## toluene adsorbed on α-cristobalite SiO2(101) with 4.9 single silanols per nm², molecularly adsorbed at 0.61 per nm²
r2SCAN+rVV10 results
minimum nonbonded C(ads)···H(surf) distance: 2.23 angstrom

## CH4/Si(111):H, with each top-layer Si bonded to a single H, molecularly adsorbed at 0.87 per nm²
r2SCAN+rVV10 results
minimum nonbonded C(ads)···H(surf) distance: 3.04 angstrom
largest Δr(C–H) upon adsorption: 0.001 angstrom